Relaxed structures from a DFT study of the aqueous cleavage of the Ga-Sb bond of GaCl2(H2O)-SbH2 (a cluster model of GaSb) by OH⁻; 3 further explicit waters, hydrolysis

They can include metastable forms and fragments. Learned potentials proposed many of the starting structures.

The reactants' complex (2 Cl, 1 Ga, 11 H, 5 O and 1 Sb atoms, charge -1, singlet), relaxed in B3LYP-D4 in a continuum of water:
20
pbc="F F F"
O -0.808 -0.905 -1.175
Ga -1.619 0.712 -0.621
Cl -3.423 0.065 0.651
Cl -2.564 1.562 -2.511
Sb 0.102 2.212 0.685
O 2.782 -0.508 0.502
O -1.177 -0.911 2.928
O 0.45 -2.019 0.986
O 1.676 -0.216 -2
H -1.365 -1.442 -1.76
H 2.648 0.33 0.973
H 0.732 2.836 -0.79
H -1.027 3.507 0.787
H 1.602 0.723 -2.233
H -0.556 -1.307 2.268
H -1.91 -0.579 2.38
H -0.044 -1.7 0.19
H 1.306 -1.539 0.927
H 0.748 -0.489 -1.772
H 2.447 -0.333 -0.413

The products' complex (2 Cl, 1 Ga, 11 H, 5 O and 1 Sb atoms, charge -1, singlet), relaxed in B3LYP-D4 in a continuum of water:
20
pbc="F F F"
O 0.266 1.289 -1.24
Ga -0.01 -0.435 -1.852
Cl 1.897 -1.265 -2.697
Cl -1.55 -0.452 -3.467
Sb -2.828 1.152 1.078
O -0.474 -1.559 -0.459
O 1.091 -0.928 1.7
O 0.911 1.827 1.309
O 3.445 -1.359 0.313
H -1.386 -1.398 -0.17
H -3.004 0.61 -0.541
H -2.51 -0.446 1.625
H -4.513 0.956 1.371
H 0.677 1.674 0.354
H 0.618 1.879 -1.923
H 1.038 0.056 1.682
H 0.09 2.156 1.707
H 0.494 -1.201 0.958
H 3.115 -1.346 -0.602
H 2.63 -1.209 0.854

An intermediate (2 Cl, 1 Ga, 11 H, 5 O and 1 Sb atoms, charge -1, singlet), relaxed in B3LYP-D4 in a continuum of water:
20
pbc="F F F"
O 0.673 0.057 -0.732
Ga -0.223 1.216 -1.978
Cl -2.219 0.372 -2.425
Cl 1.044 1.284 -3.785
Sb 1.319 -3.003 -2.126
O -1.385 2.367 1.446
O -0.601 -0.36 1.498
O 1.168 -1.152 3.395
O -0.289 2.81 -1.064
H 0.903 -0.868 -1.124
H -1.273 -1.055 1.417
H 0.184 -3.849 -1.129
H 0.092 -2.752 -3.321
H 0.026 -0.663 2.206
H 0.17 -0.119 0.135
H -0.772 3.488 -1.562
H 2.034 -1.317 2.988
H 1.336 -0.453 4.047
H -1.019 2.58 0.556
H -1.17 1.419 1.558

An intermediate (2 Cl, 1 Ga, 11 H, 5 O and 1 Sb atoms, charge -1, singlet), relaxed in B3LYP-D4 in a continuum of water:
20
pbc="F F F"
O -0.417 1.493 0.896
Ga -0.248 -0.027 1.936
Cl 1.499 -0.004 3.277
Cl -2.105 -0.5 3.036
Sb 3.234 -1.898 -0.301
O -1.134 -0.765 -1.585
O -0.029 -1.446 0.656
O -2.754 1.212 -0.511
O 0.932 1.112 -1.488
H 0.519 1.336 -0.619
H -0.301 2.314 1.398
H 3.433 -0.233 -0.742
H 2.905 -2.301 -1.952
H -1.856 -0.16 -1.288
H -0.515 -1.246 -0.227
H 0.952 -1.613 0.385
H -3.436 0.912 0.11
H -1.967 1.413 0.055
H 1.687 0.541 -1.249
H -0.397 -0.142 -1.789
